[DFT-r2SCAN] Sn3Ge5 in Pm, Sb substituting for Sn (site 6 of 6), 16.7% Sb: unit-cell parameter a = 6.003 Å, b lattice parameter = 4.309 Å, c-axis lattice parameter = 17.14 Å, doped-site bond distance d_avg, averaged over the 4 nearest neighbours = 2.732 Å, ΔV/V (per-atom volumes) = 1.553 %